Computed values

m-ZrO2, N–Sr defect pair (NO–SrZr), charge +2, spin 1/2, on the O site with 3 Zr at a mean 2.09 Å, about C1 symmetry, nucleus: Zr with 7 O at 2.01 to 2.32 Å and 1 N at 2.63 Å, 2.63 Å from the atom with the most spin | r2SCAN on HSE06 geometries (remark: the isotropic part lacks core polarization; in a test radical the isotropic part was over 25% off the all-electron value) | axial ⁹¹Zr hyperfine coupling b (A∥ = a + 2b) -1.01 MHz